DFT results

3C-SiC (F-43m) containing 3.0×10²¹ cm⁻³ of substitutional Bi_Si (6.25% of the Si sublattice), periodic dopants in charge state q = 0, undoped lattice parameters from r2SCAN, w/o SOC; r²SCAN (remark: not checked against measurements); shift of the valence band edge on doping (aligned at the host's cores) -0.120 eV; spectral weight kept by the valence band edge 91 %; share of the valence band edge on Bi 3.3 %; shift of the conduction band edge on doping (aligned at the host's cores) -0.068 eV; spectral weight kept by the conduction band edge 93 %; share of the conduction band edge on Bi 9.2 %
orthorhombic germanium monoselenide, point defect As$_\text{Ge}$, Δμ$_{i}$ = 0 for all elements, relative to the elemental phases; r²SCAN+rVV10 with HSE06 band edges (remark: not checked against measurements); formation energy with Fermi level in mid gap 0.84 eV; most stable charge with Fermi level in mid gap 1 e
amorphous InGaZnO$_{4}$ with 6.9 OH groups/nm², surface O atom (bonded to Ga and In, and to Zr of the adsorbate; 0.4 Å below the adsorbate-free surface's top heavy atom) beside reacted Zr(NMe2)4 (turned into C8H25N4Zr (with H from the slab, on Ga and O)), adsorbed at an areal density of 0.86/nm²; r²SCAN+rVV10 (remark: one small patch, and a learned potential made the glass; the surface is metastable, as it has a lower form; other products may be lower); bond length O-Ga 1.93 Å; bond length O-In 2.07 Å; bond length O-Zr (to the adsorbate) 2.16 Å
the aqueous cleavage of the Si-O bond of Si(OH)2-O in the ring Si(OH)2O(Si(OH)2O)3 (a cluster model of SiO2) by H3PO4, 3 further explicit waters, etchant at 1 mol/L, associative path; LC-ωPBE-D3(BJ)/SMD//B3LYP-D4 (remark: this method missed its lab check); Gibbs energy barrier at 25 °C (largest rise from the reactants or any minimum reached first) 65.6 kJ/mol; log10 of the Eyring rate per bond in s⁻¹ (25 °C, 1 mol/L of etchant) 1.3
Ce-doped polar orthorhombic HfO$_{2}$ (Pca2₁) with Ce on 6.25% of cation sites, film orientation (001), biaxial strain -2%, one Hf$_{30}$Ce$_{2}$O$_{64}$ SQS, switching path: uniform, polar ↔ spacer layer swap; HSE06 on r²SCAN+rVV10 geometries; theoretical band gap (at the transition state) 4.28 eV
the reaction Al(CH3)* + H* → Al* + CH4* on Mo(321); harmonic transition-state theory on optB88-vdW//rev-vdW-DF2 (remark: the same calculation in rev-vdW-DF2 missed its lab check on barriers; a lower path, on which other bonds change too, may exist); log10 of the forward rate constant in s⁻¹ (200 °C, per site at unit coverages) -6.1; log10 of the forward rate constant in s⁻¹ (300 °C, per site at unit coverages) -2.6; log10 of the forward rate constant in s⁻¹ (400 °C, per site at unit coverages) -0.1; log10 of the backward rate constant in s⁻¹ (300 °C, per site at unit coverages) 0.6
SiH$_{3}$-loss channel giving rearranged [La(SiH$_{3}$)$_{2}$]⁻ in gas-phase DEA to La(SiH$_{3}$)$_{3}$; PBE0-D3(BJ)//ωB97X-D3(BJ) (remark: not checked against measurements); thermochemical threshold energy at 0 K 0.81 eV
gas-phase reaction Al(N(CH3)2)Cl2 → Al(CH3NCH2)Cl2 + H; a collision-limit estimate on PBE0-D3(BJ) with Lindemann falloff (remark: not checked against measurements); log10 of an upper bound on the rate constant in s⁻¹ (300 °C, in 100 Pa of N2) -15.7
pristine tungsten (110) substrate, Cl atom (bonded to Hf, and to W of the surface; one of 3 alike) of intact adsorbed HfCl4, adsorbed at an areal density of 0.88/nm²; RPBE ΔSCF on r²SCAN+rVV10 geometries (remark: its lab check passed, but had no case like this); core-level Cl 2p3/2 binding energy (from the Fermi level, calibrated to one measured line) 198.75 eV
the gas-phase ion-pair formation e⁻ + VO(NH2)2 → V(NH2)2⁺ + O⁻ + e⁻; r²SCAN-D4//ωB97X-D3(BJ) (remark: not checked against measurements); thermochemical threshold energy at 0 K 12.25 eV
HfO$_{2}$/SiO$_{2}$ (IL)/Si(110), O atom (bonded to 2 Si at 1.60 to 1.69 Å with an angle of 140°; 3.3 Å from the defect's centre; 0.7 Å into the amorphous SiO2 from the Si/SiO2 interface at the channel's upper face) at a Si dangling bond (backed by three Si, a centre of the Pb family) (charge -1; 0.4 Å into the Si from the Si/SiO2 interface at the channel's upper face) in a stack; r²SCAN ΔSCF on HSE06 geometries (remark: atoms' shifts narrowly missed their lab check; one small model of the interface); core-level O 1s binding-energy shift (relative to the mean line inside the amorphous SiO2 on the channel's upper face without the defect) -0.87 eV
YBi2Cu2O4Se2 in I4/mmm, r2SCAN structure; PBEsol + Boltzmann transport with a constant mean free path (remark: the same calculation in r2SCAN missed its lab check; so anisotropic that a polycrystal's value can lie far from the mean); ordinary weak-field Hall coefficient at 295 K (negative if electron-like) (field along a) -16.8 ×10⁻¹⁰ m³/C; ordinary weak-field Hall coefficient at 295 K (negative if electron-like) (field along c) 7.86 ×10⁻¹⁰ m³/C; ordinary weak-field Hall coefficient at 295 K (negative if electron-like) (averaged over directions) -8.58 ×10⁻¹⁰ m³/C
gas-phase electron-impact dissociative ionization MoHF + e⁻ → F⁺ + MoH + 2e⁻; B2GP-PLYP-D3(BJ)//ωB97X-D3(BJ) (remark: not checked against measurements); thermochemical threshold energy at 0 K 22.41 eV
gas-phase dissociative electron attachment e⁻ + styrene → C8H7⁻ (SMILES [CH]=Cc1ccccc1) + H; B2GP-PLYP-D3(BJ)//ωB97X-D3(BJ) (remark: not checked against measurements); thermochemical threshold energy at 0 K 3.49 eV
gas-phase reaction SiH3(CH2Ph) → SiH2 + toluene; CCSD(T)//PBE0-D3(BJ) (remark: the same calculation in ωB97M-V missed its lab check); activation enthalpy at 298 K (one step) 283.0 kJ/mol
H interstitial in 3:1:2 (In:Ga:Zn) amorphous In-Ga-Zn oxide, electron chemical potential at the CBM, ½H$_{2}$ as the reservoir; HSE06 (relaxed in HSE06) (remark: a learned potential made the glass; the activation energy is too high, to judge by measurements); standard deviation over samples of the lowest formation energy plus long-range migration barrier (charge +1) 0.16 eV
the reaction CH3CNC* → CH2CNC* + H* on Ru(10-15); r²SCAN+rVV10//rev-vdW-DF2 (remark: not checked against measurements); reaction energy (each species adsorbed separately) -0.17 eV
Nb-terminated A15 Nb3Al(110) with a flat, clean surface, termination with the outermost layer 0.92 Å above the (Al) layer beneath it, primitive surface unit cell; r²SCAN; relaxation of the top interlayer spacing (negative if it contracts) -14.9 %
chlorine–gold neutral-atom pair in isolation, zero of energy at infinitely separated atoms, lowest electronic state obtained; scalar-relativistic r²SCAN (remark: not checked against measurements); interaction energy (0.3 Å apart) 7823.3 eV; interaction energy (0.35 Å apart) 5262.2 eV; interaction energy (0.4 Å apart) 3650.6 eV; interaction energy (0.45 Å apart) 2584.8 eV; interaction energy (0.5 Å apart) 1872.1 eV; interaction energy (0.6 Å apart) 1049.5 eV
α-cristobalite SiO2(101) with 4.9 Si-H per nm², etch step (*O)3SiH + HF(g) + HF(g) → (*O)2SiHF + *OH + HF(g) (HF breaking the Si-O back bond, with a second HF as the proton's relay), 1.63 nm² cell; HSE06-D3(BJ)//r²SCAN+rVV10 (remark: r2SCAN+rVV10 missed its lab check on barriers); activation barrier (from the adsorbed state) 0.96 eV; transition-state energy (relative to the separated reactants) 0.29 eV; reverse barrier (from the adsorbed products) 0.49 eV; overall barrier (largest rise from any state to a later one, desorption included) 0.96 eV
layered hexagonal GaN doped with 29.2 cat% Sc, held flat, 0 GPa, Ga$_{34}$Sc$_{14}$N$_{48}$ quasirandom supercell, single configuration; HSE06 on r²SCAN+rVV10 geometries (remark: not checked against measurements); highest filled level relative to the wurtzite phase's (aligned at the anions) 0.85 eV; lowest empty level relative to the wurtzite phase's (aligned at the anions) -0.03 eV
amorphous Ta$_{2}$O$_{5}$ with 4.7 OH/nm², tricarbonyl(trimethylenemethane)ruthenium adsorbed on a full inhibitor layer of acetic acid (bound by AcOH + OH* → C2H3O2* + H2O; 3.9 per nm²), less one molecule per cell,, 1.27 nm² supercell; transition-state theory on HSE06-D3(BJ)//r²SCAN+rVV10 (remark: not checked against measurements; one patch of a glass that a learned potential made; the slab has a lower form; with estimated vibrations); Arrhenius activation energy of molecular desorption (250 °C) 1.14 eV; log10 of the rate constant of molecular desorption in s⁻¹ (150 °C) 3.9; log10 of the rate constant of molecular desorption in s⁻¹ (250 °C) 6.6; log10 of the rate constant of molecular desorption in s⁻¹ (350 °C) 8.3
gas-phase abstraction Al(CH3CH(CH3)O)(CH3)2 + CH3 → Al(CH3C(CH3)O)(CH3)2 + CH4; ωB97X-D3(BJ); reaction entropy at 298 K and 1 bar -3.1 J/(mol K); zero-point contribution to the reaction enthalpy 3.1 kJ/mol
(In, Nb)-codoped t-ZrO$_{2}$ (P42/nmc) with dopants on 12.5% and 12.5% of cation sites, respectively, 0 GPa, Zr$_{24}$In$_{4}$Nb$_{4}$O$_{64}$ quasirandom supercell, single configuration; r²SCAN+rVV10; density 6.204 g/cm³; effective polar phonon frequency 187 cm-1